amorphous SiO₂ film surface with an areal OH density of 4.1/nm², reaction O-[C3H9Si]* + HfCp2Me2 → O-Hf(C5H5)2Me* + [C3H9Si]Me (HfCp2Me2 = bis(cyclopentadienyl)dimethylhafnium) at a full inhibitor layer of (dimethylamino)trimethylsilane (bound by SiMe3(NMe2) + H* → SiC3H9* + C2H7N; 2.8 per nm²), less one molecule per cell,, 1.45 nm² cell; rev-vdW-DF2//r2SCAN+rVV10 (remark: not checked against measurements; one patch of a glass that a learned potential made; the slab has a lower form); adsorbed-product state energy with respect to the isolated reactants 0.04 eV
unpassivated clean GaP(110) surface, reaction As (adatom) + P (top layer) → As (top layer) + P (adatom) (an adatom's exchange into the top layer), 1.25 nm² cell; r2SCAN+rVV10 (remark: not checked against measurements; a lower path may exist); activation energy 1.15 eV; reverse activation energy 0.71 eV